According to HISS, a slab cut parallel to the (100) plane of Mg3Hf2TiN6 (thickness ≈ 13 Å, indices referred to the ordered cell) has a calculated Eg (direct) of 2.532 eV.
According to HSE06 hybrid DFT, cubic Ra2Sn (Fm-3m) has a calculated largest spacing between adjacent energy levels near the Fermi level of 0.285 eV and a calculated gap between the highest occupied and lowest unoccupied levels of 0.285 eV.
At the r2SCAN+rVV10 level, the point defect Va_Ni^{×} (site 1 of 3) in tetragonal La2IrNi4Sb3 (P-4m2) (30-atom supercell) shows a N(E) within ~0.4 eV of EF of 0.872 states/eV per atom.
At the r2SCAN meta-GGA level, the point defect Mo_Ta in cubic TaCo2Al (Fm-3m) (sublattice concentration 1/8) shows an energy of substitution of 0.95 eV.
According to HSE06 hybrid DFT, the point defect Zn_Al in tetragonal Al2Se3 (I4_1md) (sublattice concentration 1/16) (remark: doubtful: it includes the strain energy of another functional's geometry) has an energy of substitution of 2.10 eV.
According to r2SCAN meta-GGA, VW2CN2 (P-6m2) has a N(E) within ~0.2 eV of EF of 0.340 states/eV per atom.
At the BEEF-vdW level, the point defect Ni_Rh in tetragonal HfRh2Ga (I4/mmm) (sublattice concentration 1/16) (remark: doubtful: it includes the strain energy of another functional's geometry) shows an energy of substitution of 1.03 eV.
According to rVV10, the point defect Ga_In^{×} (site 1 of 3) in monoclinic In3Ga3SeTe5 (Cm) (36-atom supercell) has a calculated largest spacing between adjacent energy levels near the Fermi level of 0.231 eV and a calculated gap between the highest occupied and lowest unoccupied levels of 0.231 eV.
At the MACE-MPA-0 (machine-learned potential) level, tetragonal Rb2NiBr4Cl2(101) (I4/mmm) (film 5.8 angstroms in thickness) shows a γ_surf of 0.07 J/m².
At the DFT (PBEsol) level, orthorhombic La2PdAs(001) (Cmcm) (film 6.5 angstroms in thickness) shows a vacuum work function of 3.05 eV.
According to PET-OMat-S (machine-learned potential), the (11-20) surface of AgZnGa (P3m1) (4.4 Å film) has a γ_surf of 0.67 J/m².
At the r2SCAN meta-GGA level, hexagonal Mg2RuIn(0001) (P6_3/mmc) (film 16.7 angstroms in thickness) shows a vacuum work function of 3.28 eV.
At the DFT (PBEsol) level, TlHClBr (Cm) (remark: doubtful) shows a mh* (harmonic average over directions) of 2.702 m_0.
At the r2SCAN meta-GGA level, rhombohedral MoCu5 (R32) shows a N(E) within ~0.4 eV of EF of 0.566 states/eV per atom, a spin polarization near the Fermi level of 19.99 % and a max. atomic spin moment ms of 1.130 Bohr magnetons.
At the DFT (PBEsol) level, the point defect Va_Sr^{×} in hexagonal SrCaNi4Sn2 (P-6m2) (32-atom cell, μi = μi(pure element)) shows a formation enthalpy of 3.16 eV.
According to DFT (PBEsol), rhombohedral Y2TeS (R3m) has an enthalpy of formation of -1.82 eV/atom.
At the DFT-LDA level, cryolite-type Na3ScF6(001) (film 16.2 angstroms in thickness) shows an E_vac − E_VBM of 7.81 eV.
According to r2SCAN meta-GGA, Hg substituting for Ga in In3GaP3As (Amm2) (1 in 4) has an energy of substitution of 1.74 eV.
At the r2SCAN meta-GGA level, the point defect Va_Ge^{×} (site 2 of 2) in 4H-GeC (P6_3mc) (32-atom supercell) (remark: doubtful) shows a M_tot per cell of 0.000 Bohr magnetons.
According to DFT (PBEsol), Sn substituting for Al in Mg3Zn8Al (R3m) (1 in 4) has an energy of substitution of 0.06 eV.
At the PET-OMAD-S (machine-learned potential) level, the point defect As_Te in cubic Au3NbTe4 (P-43m) (sublattice concentration 1/16) shows an energy of substitution of 0.37 eV.
At the HSE06 hybrid DFT level, hexagonal Sc2Mn3Ge (P6_3/mmc) shows a N(E) within ~0.4 eV of EF of 0.482 states/eV per atom.
According to r2SCAN meta-GGA, monoclinic CaZnAs(010) (C2/m) (film 12.6 angstroms in thickness) has a calculated band gap of 0.75 eV.
At the PET-OMat-S (machine-learned potential) level, the point defect Pd_Cu (next to 8 Au and 4 Zn) in monoclinic Au4Cu3Zn (C2/m) (sublattice concentration 1/12) shows an energy of substitution of -0.41 eV.
According to r2SCAN meta-GGA, rhombohedral BeZn3S2Se2(11-20) (R3m) (film 3.8 angstroms in thickness) has a calculated Eg (direct) of 3.501 eV.
According to LAK, orthorhombic Cs4Pb2Cl4I3Br (Amm2) has a mh* (harmonic average over directions) of 0.644 m_0.
At the r2SCAN meta-GGA level, Hf2Pd3Ag (P4mm) shows a length of lattice vector a of 3.445 Å and a c lattice constant of 8.695 Å.
According to r2SCAN meta-GGA, Zn substituting for Ga in Ga2SiS (I-42d) (1 in 20) has a length of lattice vector a of 5.541 Å, a c lattice constant of 11.20 Å, a mean distance between the dopant and its 4 nearest neighbours of 2.403 Å and a relative change in volume per atom of -0.172 %.
According to HSE06+D3, triclinic In2SeS (P1) (remark: doubtful: it relaxed to a cell whose proportions differ from the given one's by over 8%) has a cell volume per atom of 26.8 Å^3/atom.
According to HSE06 hybrid DFT, monoclinic BaMg2SbBi (Cm) has a calculated band gap of 1.25 eV.
At the AM05 level, RbKSb2S4 (C2) (remark: doubtful: it includes the strain energy of another functional's geometry) shows an enthalpy of formation of -0.76 eV/atom.
According to r2SCAN meta-GGA, tetragonal LiMgBN2(100) (I-4m2) (film 15.1 angstroms in thickness) has an EA of 2.03 eV.